[r2SCAN] WTi₂SiC₄ (11-20) in P3m1, 4.8 Å film: average distance from each atom to its closest neighbor = 1.915 angstrom, film thickness (nucleus to nucleus) = 3.310 angstrom, shortest nearest-neighbor distance = 1.796 angstrom
[r2SCAN] Zr₂GaN (11-20) in R3m, 4.8 Å film: average distance from each atom to its closest neighbor = 2.267 angstrom, film thickness (nucleus to nucleus) = 3.172 angstrom, shortest nearest-neighbor distance = 2.063 angstrom
[PBEsol] CuInS₂, (010)-oriented slab, about 8 Å thick (on the ordered crystal's own axes), with Se for the outermost S: average distance from each atom to its closest neighbor = 2.316 angstrom, separation of the outermost nuclei along the surface normal = 6.624 angstrom, substituent–host nearest-neighbor distance in the film = 2.323 angstrom
[r2SCAN] Y5SiSe4 in I4/m, (100) surface, 9.0 Å film: average distance from each atom to its closest neighbor = 2.779 angstrom, film thickness (nucleus to nucleus) = 8.463 angstrom, shortest nearest-neighbor distance = 2.711 angstrom
[PBEsol] Ca₃Pd₂Sn₃ (010) in C2/m, 9.2 Å film: average distance from each atom to its closest neighbor = 2.816 angstrom, film thickness (nucleus to nucleus) = 7.266 angstrom, shortest nearest-neighbor distance = 2.663 angstrom
[r2SCAN] Sc₅PdNi₄ (110) in P4/mmm, 8.9 Å film: average distance from each atom to its closest neighbor = 2.596 angstrom, film thickness (nucleus to nucleus) = 6.919 angstrom, shortest nearest-neighbor distance = 2.496 angstrom
[r2SCAN] HfN in P63/mmc, (11-20) surface, 7.9 Å film: average distance from each atom to its closest neighbor = 2.143 angstrom, film thickness (nucleus to nucleus) = 6.274 angstrom, shortest nearest-neighbor distance = 2.080 angstrom
[r2SCAN] In2Se in P63/mmc, (0001) surface, 11.3 Å film: average distance from each atom to its closest neighbor = 2.976 angstrom, film thickness (nucleus to nucleus) = 9.322 angstrom, shortest nearest-neighbor distance = 2.958 angstrom
[r2SCAN] CaLaCo4Ge4 in P4/mmm, (101) surface, 3.7 Å film: average distance from each atom to its closest neighbor = 2.276 angstrom, film thickness (nucleus to nucleus) = 3.842 angstrom, shortest nearest-neighbor distance = 2.196 angstrom
[r2SCAN] CaMg₂Cu₄ (100) in I4/mcm, 7.7 Å film: average distance from each atom to its closest neighbor = 2.570 angstrom, film thickness (nucleus to nucleus) = 6.543 angstrom, shortest nearest-neighbor distance = 2.442 angstrom
[r2SCAN] SrLaAu₃ (010) in Cmcm, 14.3 Å film: average distance from each atom to its closest neighbor = 2.960 angstrom, film thickness (nucleus to nucleus) = 11.54 angstrom, shortest nearest-neighbor distance = 2.734 angstrom
[r2SCAN] NbSi in P213, (001) surface, 7.5 Å film: average distance from each atom to its closest neighbor = 2.608 angstrom, film thickness (nucleus to nucleus) = 5.681 angstrom, shortest nearest-neighbor distance = 2.584 angstrom